Simulation summary

r2SCAN meta-GGA gives Lu2S2BrCl [Pmm2] an electronic permittivity of 4.28.
DD-r2SCANH with spin-orbit coupling predicts that K3GeClF6 [P6_3mc] has a theoretical band gap of 8.1 eV.